Compound; Space group; Method; Average volume per atom [Å³/atom]
CaH4O2BrCl; Imm2; PBEsol; 17